Simulation summary

compound	case	theory	remark	result
initially clean Si(100)-p(2×2) (asymmetric dimers) with 3.4 F/nm² added	recoil ejection of F from the surface, single recoil event of 6.846 eV, outermost F knocked outward at 0° to the surface normal, 1 F-Si bond to the substrate, 1.18 nm² supercell at 0 K	r2SCAN molecular dynamics	-	local moment μ_F (within atomic spheres, t = 6.76 fs) 0.00 μB; local moment μ_F (within atomic spheres, t = 14.9 fs) 0.00 μB; local moment μ_F (within atomic spheres, t = 25.24 fs) 0.32 μB; local moment μ_F (within atomic spheres, t = 36.06 fs) 0.46 μB; local moment μ_F (within atomic spheres, t = 51.62 fs) 0.52 μB
F/W(110) at a coverage of 1.2 atoms/nm²	recoil ejection of F from the surface, 5.294 eV primary knock-on atom F in the topmost position, 2 F–W bonds to the slab, directed along the normal toward vacuum, 0.85 nm² cell, 0 K, one simulation	r2SCAN molecular dynamics	the fragment may still share charge with the slab where its flight was stopped	local moment μ_F (within atomic spheres, t = 7.59 fs) 0.00 μB; local moment μ_F (within atomic spheres, t = 16.44 fs) 0.00 μB; local moment μ_F (within atomic spheres, t = 25.37 fs) 0.00 μB; local moment μ_F (within atomic spheres, t = 38.54 fs) 0.00 μB; local moment μ_F (within atomic spheres, t = 54.14 fs) 0.45 μB
(100) face of Si0.5Ge0.5, 2×1 reconstructed and covered with one hydrogen per dimer atom, after gaining 4.9 HF units per square nanometer	recoil ejection of F from the surface, single recoil event of 7.923 eV, outermost F knocked outward at 0° to the surface normal, 1 F-Si bond to the substrate, 1.22 nm² supercell at 0 K	r2SCAN molecular dynamics	-	local moment μ_F (within atomic spheres, t = 6.27 fs) 0.00 μB; local moment μ_F (within atomic spheres, t = 13.78 fs) 0.00 μB; local moment μ_F (within atomic spheres, t = 22.68 fs) 0.00 μB; local moment μ_F (within atomic spheres, t = 33.18 fs) 0.44 μB; local moment μ_F (within atomic spheres, t = 46.68 fs) 0.51 μB; local moment μ_F (within atomic spheres, t = 63.18 fs) 0.55 μB
fluorinated monoclinic HfO2(-111) surface with 18.3 F atoms per nm²	recoil ejection of F from the surface, 8.674 eV primary knock-on atom F, 0.78 Å deeper than the outermost atom, 2 F–Hf bonds to the slab, directed along the normal toward vacuum, 1.31 nm² cell, 0 K, one simulation	r2SCAN molecular dynamics	-	local moment μ_F (within atomic spheres, t = 5.89 fs) 0.00 μB; local moment μ_F (within atomic spheres, t = 12.54 fs) 0.00 μB; local moment μ_F (within atomic spheres, t = 19.02 fs) 0.00 μB; local moment μ_F (within atomic spheres, t = 28.17 fs) 0.00 μB; local moment μ_F (within atomic spheres, t = 38.96 fs) 0.36 μB; local moment μ_F (within atomic spheres, t = 51.13 fs) 0.44 μB
initially bare TiN(100), then modified (N replaced by 3 F: 1.4 per nm²)	recoil ejection of F from the surface, kick along the outward normal to the F atom, which has 1 F-Ti bond to the surface and is outermost, 0.71 nm² cell at 0 K, one trajectory after a recoil of 6.491 eV	r2SCAN molecular dynamics	the fragment may still share charge with the slab where its flight was stopped	local moment μ_F (within atomic spheres, t = 6.87 fs) 0.00 μB; local moment μ_F (within atomic spheres, t = 14.75 fs) 0.00 μB; local moment μ_F (within atomic spheres, t = 22.35 fs) 0.00 μB; local moment μ_F (within atomic spheres, t = 32.77 fs) 0.21 μB; local moment μ_F (within atomic spheres, t = 44.36 fs) 0.34 μB